r2SCAN ΔSCF on HSE06 geometries predicts that an O atom (bonded to 1 Al at 1.74 Å, 1 Zn at 1.97 Å and 1 In at 2.18 Å; 3.1 Å from the defect's centre; 2.0 Å into the amorphous InGa3Zn2O8 from the interface) at an O vacancy with added S (charge 0; 0.6 Å into the amorphous Al2O3 from the interface) in a stack of amorphous Al2O3/amorphous InGa3Zn2O8 heterostructure (remark: atoms' shifts narrowly missed their lab check; one small model of the interface; includes a wider rearrangement of the stack) has a core-level O 1s binding-energy shift (relative to the mean line inside the amorphous InGa3Zn2O8 without the defect) of -0.33 eV. r2SCAN+rVV10 gives hexagonal La2O3(0001) dosed from the pristine state to 7.5 adsorbed HBr per nm² (periodic surface cell, 1.20 nm² in area) (remark: a rebuilt layer, which a real surface needn't reach) a shift of the vacuum level from the unmodified surface (against the potential deep in the slab) of 1.15 eV. PBEsol gives the band of the Hf-Cl stretch of Cl bonded to Hf (mixed with the torsion of OH bonded to Si; 2 modes per cell) at the reacting site after the step O-H* + HfCl4 → O-HfCl3* + HCl on a-SiO2 (4.1 OH/nm²) (computational cell 1.5 nm² in area) (remark: such values missed their lab check in r2SCAN+rVV10; one small patch, and a learned potential made the glass; the product may have lower forms; less sure, as it couples to atoms that were held) a harmonic wavenumber (intensity-weighted mean) of 406 cm-1. DD-r2SCAN predicts that vanadium at the gallium position in beta-Ga2O3 (space group C2/m, no. 12) (Ga sublattice position coordinated by 6 O atoms, mean separation 2.00 Å, total spin magnetization 0 μB (charge state +2), 1 μB (charge state +1), metastable state of the +2 defect) has a mass-weighted displacement ΔQ between the charge states (+2/+1) of 3.01 amu^½ Å and a largest displacement of an atom between the charge states (+2/+1) of 0.16 Å. RPBE on rescaled r2SCAN geometries predicts that a freestanding 0.66-nm-thick (112)-oriented thin film of NbP (space group I4_1md, no. 109) (asymmetric slab of 6 atomic layers, ordered Cl adlayer (3.4 atoms/nm²) on the Nb-terminated top surface) (remark: this method missed its lab check on elements' work functions) has a work function (mean of the top and bottom faces) of 4.48 eV. HSE06 ΔSCF on r2SCAN+rVV10 geometries predicts that a C atom (bonded to 3 H and C) of intact adsorbed acetic acid on bare Cu2O(111) (coverage 0.81 per nm²) (remark: its lab check passed, but had no case like this; another termination may be more stable; the surface is metastable, as it has a lower form; includes a rearrangement of the slab; less sure, as electrons probably drifted into a level that the hole pulls down) has a core-level C 1s binding energy (from the vacuum level of the adsorbate-free surface, calibrated to one measured line) of 291.28 eV. HSE06-D3(BJ)//r2SCAN+rVV10 gives the ligand transfer O* + BBr3 → O-BBr2* + Br*, which hands Br to a top Zr atom (originally bonded to 6 O) on ZrO2(-111) (monoclinic phase, bare surface) (periodic surface cell, 1.33 nm² in area) (remark: not checked against measurements) an adsorption energy before reaction (negative if bound) of -3.45 eV. HSE06 on r2SCAN geometries gives an O atom (bonded to 2 In and 2 Ga at 1.89 to 2.47 Å) in non-crystalline In–Ga–Zn oxide with [In]:[Ga]:[Zn] = 1:4:1 (undefected host, quenched structure no. 4) (remark: such values missed their lab check; a learned potential made the glass) a quadrupole coupling C_Q of ¹⁷O of 1.87 MHz. r2SCAN gives ZrN (space group Fm-3m) (in tension along [211], other stresses relaxed) a shortest Zr-N distance (among the unstrained crystal's neighbours, at the highest stress) of 2.28 Å and a longest Zr-N distance (among the unstrained crystal's neighbours, at the highest stress) of 2.55 Å. optB88-vdW//rev-vdW-DF2 gives loss of one H atom from adsorbed CH3CH2CH3 to the surface, forming CH3CH2CH2* and H*, on Al-terminated NiAl(100) (remark: the same calculation in rev-vdW-DF2 missed its lab check) an activation barrier from the adsorbed reactant of 0.98 eV and an energy of the transition state relative to the gas-phase reactant of 0.65 eV. RPBE ΔSCF on r2SCAN+rVV10 geometries gives a surface Ru atom (bonded to 9 Ru, and to N of the adsorbate; 1.1 Å below the adsorbate-free surface's top heavy atom; one of 2 alike) beside intact adsorbed SiH2(NMe2)2 on Ru(0001), with a quarter layer of O in hcp hollows (2×2) (coverage 0.99 per nm²) (remark: its lab check passed, but had no case like this; at best metastable, as a reacted form is lower; a bond of the surface opens) a core-level Ru 3d5/2 binding energy (from the Fermi level, calibrated to one measured line) of 279.74 eV and a core-level Ru 3d5/2 binding-energy shift (relative to the substrate's own line) of -0.26 eV. PW6B95-D3(BJ)//ωB97X-D3(BJ) gives the homogeneous gas reaction in which IrH2F4 and SiH4 swap ligands to yield IrH3F3 and SiH3F (remark: not checked against measurements; a species has a lower, rearranged form; strong spin-orbit coupling is left out; a species is a high-lying quartet, not what would really form) a reaction enthalpy at 298 K of -51.2 kJ/mol.